Computed values

- ZnTe (zinc telluride): DFT-PBEsol Te–Zn distance to the 4 nearest Zn neighbors 2.63 Å, force constant k of the Te–Zn stretch (4 nearest Zn atoms) 3.7 eV/Å²